Calculated properties

formula; space group; functional; result
tetragonal CuAgZn2; P4/mmm; r²SCAN; "Cu-site Vzz 1.40 ×10²¹ V/m²; (Vxx − Vyy)/Vzz at the Cu site 0.00; absolute value of the nuclear quadrupole coupling constant of copper 7.42 MHz; highest pure quadrupole resonance frequency of copper 3.71 MHz; Ag-site Vzz 3.33 ×10²¹ V/m²; (Vxx − Vyy)/Vzz at the Ag site 0.00"
monoclinic Na4V2O7; C2/m; r²SCAN; "hole effective mass along b 2.9 m_0; hole mass mh at 17 degrees from [101] 4.8 m_0; hole mass mh at 5 degrees from [10−1] 6.3 m_0"